Within r2SCAN+rVV10, Si2H6 adsorbed on α-cristobalite SiO2(101) with a mixed termination of 2.4 trimethylsiloxy and 2.4 OH nm⁻² (undissociated, 0.61 molecules/nm²) (remark: one of several forms of this termination) is found to have a deformation energy of the surface of 0.04 eV, a deformation energy of the adsorbate of 0.01 eV, an interaction energy of the deformed adsorbate and surface of -0.43 eV and a nonlocal dispersion term of the adsorption energy of -0.31 eV.
Within RPBE//rev-vdW-DF2, the surface reaction RuO2_ads → RuO_ads + O_ads on Ru(0001) with 5.9 × 10¹⁴ cm⁻² of preadsorbed N (slab area 1.02 × 10⁻¹⁴ cm² per cell) (remark: any barrier to entering the layer is left out) is found to have an energy of the transition state relative to the gas-phase reactant of -2.41 eV.
polar orthorhombic (Pca21) Hf0.5Zr0.5O2 with Al on 6.25% of the cation sites and compensating vacancies on 1.56% of the O sites ((001) film at -2% biaxial strain, one quasi-random Hf15Zr15Al2O63 cell, uniform polarization reversal with the polar and spacer layers swapping roles) was studied in r2SCAN+rVV10 (remark: this method missed its lab check; real films switch at far lower fields), where its intrinsic coercive field from the path's steepest slope (forward) equals 9.2 MV/cm and its intrinsic coercive field from the path's steepest slope (backward) equals 4.1 MV/cm.
Within binary-encounter-Bethe (BEB) theory on Hartree-Fock orbitals with an ωB97M-V threshold, gaseous AlH3(NMe3) (name: trihydrido(trimethylamine)aluminium) (remark: not checked against measurements) is found to have an electron-impact ionization rate coefficient (Maxwellian electrons, kT = 2 eV) of 4.6e-16 m³/s, an electron-impact ionization rate coefficient (Maxwellian electrons, kT = 3 eV) of 3.5e-15 m³/s, an electron-impact ionization rate coefficient (Maxwellian electrons, kT = 5 eV) of 2.1e-14 m³/s and an electron-impact ionization rate coefficient (Maxwellian electrons, kT = 10 eV) of 1.1e-13 m³/s.